Calculated properties

1. GeSi5N8 [Pm], +1% biaxial strain in the (010) plane, other dimensions held: DFT-LDA calculated band gap Eg 3.9 eV
2. 3C-silicon carbide, +1% biaxial strain in the (001) plane, other dimensions held: PBE+D3 calculated band gap Eg 1.3 eV; vs experiment: unstrained SiC (3C, F-43m): band gap = 2.2 eV (bulk)